Ti3Sn (Pm-3m), +0.8% biaxial strain in the (001) plane; r²SCAN; V/N 18.0 Å³ per atom